Simulation summary

- RhCoAl2 (P4/mmm), neutral Rh vacancy, 32-atom cell, from the pure elements: rSCAN (remark: doubtful: it includes the strain energy of another functional's geometry) E_form 2.46 eV
- Ti12In2GaSn (P-6m2): DFT-PBEsol volume 17.0 A^3/atom
- NbSSe (R3m, No. 160): PBE+D3(BJ) formation energy per atom -1.03 eV per atom
- 3R-MoS2 (R3m, No. 160), atomically thin sheet, 1L: DFT-r2SCAN electron affinity χ 4.20 eV; vs experiment: MoS2 (P63/mmc): electron affinity 4 eV
- TaNbW3 (110) surface (I4mm, No. 107), thickness t = 6.8 Å: DFT-PBE γ_surf 3.01 J m-2
- PdSeS (100) surface (Pca21, No. 29), thickness t = 8.5 Å: DFT-PBEsol electron affinity χ 5.07 eV
- ZnSiN2 (P21/c, No. 14): PET-MAD-S 1.6 (machine-learned potential) polycrystalline shear modulus in the Voigt-Reuss-Hill approximation 92.28 GPa, Young's modulus E in the Hill approximation 236.9 GPa, frequency of the highest optical mode at Γ in the computed cell 914.6 cm^-1, Poisson's ratio (Voigt–Reuss–Hill average) 0.284, polycrystalline longitudinal elastic wave velocity vl 8.095 km/s, transverse wave speed cT in a polycrystalline solid 4.449 km/s
- hexagonal Y2O3 (0001) surface (P-3m1, No. 164), thickness t = 17.7 Å: DFT-PBE electron affinity χ 2.11 eV; vs experiment: Y2O3 (Ia-3): electron affinity 1.84 eV